DFT results

crystal; symmetry; case; theory; remark; result
MgO; Fm-3m; Ga on Mg's site next to interstitial H, charge 0, C3v symmetry; RPBE at r2SCAN's lattice; -; d(H–Ga) at the defect 1.475 angstrom
3C-gallium(III) phosphide; -; complex formed by O incorporated on the P sublattice and H in an interstitial position, charge state 0, C_3v symmetry; r2SCAN; the cell may be too small; "H-Ga bond distance at the defect in the 64-site cell with one k-point 1.532 angstrom; O-H bond distance at the defect in the 64-site cell with one k-point 1.955 angstrom; net μ_spin 0 μ_B"